DFT results

Compound	Symmetry	Case	Theory	Cohesive energy [eV/atom]	experiment
LaB6	Pm-3m	-	r2SCAN	6.50	cohesive energy = 6.249 eV per atom (atomisation enthalpy at 298 K, laser-induced fluorescence)
Ti2InC MAX phase	-	-	r2SCAN	5.63	-
Be3Al2Si6O18	P6/mcc	-	r2SCAN+rVV10	6.53	-
AlN	-	-	r2SCAN	5.82	cohesive energy = 266.96 kcal/mol (enthalpy of atomisation at 298.15 K)
rhombohedral CsGeCl3	-	-	r2SCAN	3.21	-
GaSb	-	lattice parameters and atomic positions from r2SCAN+rVV10	RPA	2.96	cohesive energy = 134 kcal/mol
antifluorite Mg2Si	-	-	r2SCAN	2.90	-
chalcopyrite ZnGeP2	I-42d	-	r2SCAN	3.32	-
pyrite-type SiP2	Pa-3	-	r2SCAN	3.96	-
ReB4	P63/mmc	-	r2SCAN	6.61	-
A15 V3Sn	Pm-3n	-	r2SCAN+rVV10	4.73	-
elpasolite Cs2NaBiCl6	-	-	r2SCAN	3.11	-